## GaInPSb (space group P3m1, #156)
MS2 results
remark: doubtful: the gap is so narrow that the bands may be crossed or inverted
calculated band gap: 0.10 eV

## Co-Ni-Cu-Al compound CoNiCuAl3 (space group C2, #5), substitutional Pt impurity at the Ni site (PtNi), 1 of 4 replaced
PBEsol results
lattice constant a: 4.116 Å
lattice constant b: 12.40 Å
lattice constant c: 2.860 Å
mean distance from the doped site to its 8 nearest neighbours: 2.573 Å
change in volume per atom: 1.967 %

## InAlO3 (space group R3)
HSE06@PBE results
calculated band gap: 4.05 eV

## TiNbN2 (titanium niobium nitride) (space group P-6m2, #187), (11-20) surface plane, t_film = 4.4 Å
PBE results
remark: doubtful: it includes the strain energy of another functional's geometry
surface energy: 2.79 J/m2

## Ti-Ta-Al compound TiTaAl4 (space group Amm2, #38), substitutional Zn impurity at the Al site (ZnAl) (site 2 of 4), 1 of 24 replaced
PBEsol results
density of states within about 0.4 eV of the Fermi level: 0.429 states/eV per atom

## In4P2AsSb (space group P-42m, #111)
r²SCAN results
lattice constant a: 6.115 Å
lattice constant c: 6.128 Å

## InAlAs2 (space group P3m1), (11-20) surface, 6.2 Å film
LDA results
electron affinity: 4.52 eV

## CSi3 (space group R3m), (11-20) surface, 5.0 Å film
PBEsol results
surface energy: 1.18 J/m2

## ZrSi5C6 (space group R3), N substituting for C (site 4 of 4), 4.17% N
PBE results
lattice constant a: 5.568 Å
lattice constant c: 15.14 Å
mean distance from the doped site to its 4 nearest neighbours: 2.038 Å
change in volume per atom: -0.339 %

## Ag-In compound Ag2In5, (001) film, approximately 7 Å thick, {210} in cubic notation
RPBE results
remark: doubtful
density of states within about 0.2 eV of the Fermi level: 0.386 states/eV per atom

## WS2 (tungsten sulfide), neutral W vacancy (VW) in a sheet, +1.2% in-plane biaxial strain, 36-atom supercell
PBEsol results
height between the outermost atoms: 3.127 Å
mean outward shift of the defect site's first shell of neighbours: 0.068 Å
largest shift of a host atom: 0.083 Å

## In2CTe (space group R3m, #160), (11-20) surface plane, t_film = 7.9 Å
PBEsol results
mean distance to the nearest neighbour: 2.319 Å
distance between the film's outermost nuclei: 6.866 Å
shortest distance between two atoms: 2.109 Å

## MgMnTe2 (space group P3m1), neutral Te vacancy (site 6 of 6), 36-atom cell
PBEsol results
calculated gap between filled and empty levels: 0.187 eV

## PtPdSi (platinum palladium silicide) (space group I-4m2, #119), neutral Si antisite on the Pd site (SiPd), 24-atom cell, chemical potentials of the pure elements
MACE-MPA-0 (machine-learned potential) results
remark: doubtful
defect formation energy: 1.79 eV

## Sc3YIn2Al3N9 (space group P31m, #157)
PBEsol results
volume: 10.9 Å³/atom

## Pt-Ni compound PtNi3, (111) film, thickness: approx. 8 Å
PBEsol results
density of states within about 0.2 eV of the Fermi level: 1.716 states/eV per atom
spin polarisation near the Fermi level: -75.42 %
largest spin moment on one atom: 0.812 μB

## NbPSe (space group Immm), (001) surface, 12.4 Å film
r²SCAN results
calculated band gap: 0.00 eV

## MgS (magnesium sulfide) (space group P63mc, #186), substitutional N impurity at the S site (NS) (site 4 of 4), 1 of 24 replaced
PBE results
calculated widest gap near the Fermi level: 3.099 eV
calculated gap between filled and empty levels: 0.097 eV

## PbF2 (space group Fm-3m), (111) surface, 3.5 Å film
PW91 results
remark: doubtful: it includes the strain energy of another functional's geometry
surface energy: 0.30 J/m2

## ZnTiSb2 (zinc titanium antimonide) (space group R3m, #160), sheet, layer count 1
optB88-vdW results
remark: doubtful
ionization energy: 4.69 eV

## WMoO6 (space group Pm), sheet, 1 layer
rev-vdW-DF2 results
remark: doubtful
ionization energy: 8.40 eV

## Mo3S4Te2 (space group Cm, #8), sheet, 2-layer-thick film
MACE-MPA-0+D3(BJ) (machine-learned potential) results
cleavage energy: 0.55 J/m2

## MnP (manganese phosphide) (space group Pnma, #62), (100) surface plane, t_film = 7.7 Å
WC results
net moment: 0.84 μB/atom

## beta-Si3N4 (space group P63/m), Ge substituting for Si, 1 in 12
PET-OMat-S+D3(BJ) (machine-learned potential) results
substitution energy: 2.60 eV

## HfC, (001) film, about 12 Å thick, with Nb for the outermost Hf
PBEsol results
work function: 3.79 eV

## Cu3Ge (space group P-6m2), neutral Cu vacancy (next to 12 Cu), 36-atom cell
PBEsol results
remark: doubtful
density of states within about 0.4 eV of the Fermi level: 0.280 states/eV per atom

## Al3PAs2 (space group P3m1, #156), (11-20) surface plane, t_film = 5.9 Å
r2SCAN+D3(BJ) results
remark: doubtful: it includes the strain energy of another functional's geometry
surface energy: 1.11 J/m2

## SnPb5C2Ge4 (space group C2, #5)
PET-OMAD-S (machine-learned potential) results
shear modulus (Hill average): 19.10 GPa
Young's modulus (Hill average): 50.88 GPa
highest zone-centre vibration of the computed cell: 444.1 cm⁻¹
energy of mixing from Sn3CGe2 and Pb3CGe2 in the I-4m2 structure: -3.988 meV/atom

## Ti-Ta-Nb-Co compound TiTa2NbCo8 (space group P3m1, #156), neutral Nb antisite on the Ta site (NbTa) (next to 12 Co, 1 Nb and 3 Ti), 36-atom supercell
PBEsol results
mean outward shift of the defect site's first shell of neighbours: 0.002 Å
largest shift of a host atom: 0.015 Å

## Th-Ni compound Th2Ni17 (space group P63/mmc, #194), neutral Ni vacancy (VNi) (14-fold site), 38-atom supercell
r²SCAN results
mean outward shift of the defect site's first shell of neighbours: -0.009 Å
largest shift of a host atom: 0.207 Å

## InGa3S4 (indium gallium sulfide) (space group Pm, #6)
PBEsol results
mean electron mass: 0.33 m_e

## rock-salt NbC (space group Fm-3m), (001) surface, 6.7 Å film
PBEsol results
density of states within about 0.2 eV of the Fermi level: 0.418 states/eV per atom